DFT results

| compound | symmetry | case | theory | remark | calculated E_gap [eV] | experimental value |
|---|---|---|---|---|---|---|
| bct Si | I4/mmm, No. 139 | uniaxially strained by +1.5% along [001] | HSE06 | doubtful | 0.69 | unstrained Si (cubic, Fd-3m): band gap 1.11 eV |
| LuBrI2 | P21/m, No. 11 | biaxial ε_∥ = +1.5%, (010) plane | LDA | - | 2.31 | - |
| ordered Cs1.5K0.5AuP | Pm, No. 6 | - | DSH+SOC | - | 1.76 | - |
| WB4 | P63/mmc | - | HSE06 | - | 0.00 | - |